1. InGaAlAs3 (Pmm2): PET-OMAD-S (machine-learned potential) volume 24.5 Å³/atom
2. TiMo2NiSi4 (Pm), -3% uniaxial strain along [100]: PBE volume 13.7 Å³/atom
3. La2LuAlO6 (C2/m, No. 12), uniaxial [010] strain of -3.6%: LAK volume 12.9 Å³/atom
4. Ti8C5 (R-3m, No. 166), +0.5% (0001) biaxial strain: PBEsol volume 12.2 Å³/atom